Computed values

## wurtzite beryllia [P6₃mc, No. 186], Hᵢ-F_O associate, charge 0, atom: Be with 1 F at 1.56 Å and 3 O at 1.62 Å, 1.6 Å from the defect
r2SCAN ΔSCF results
remark: such values missed their lab check, which had only other elements
Be 1s binding energy shift with respect to the pristine bulk: 0.42 eV
Be 1s initial-state CLS vs. defect-free bulk: 0.26 eV
final-state contribution to the Be 1s core-level shift relative to the perfect crystal: 0.16 eV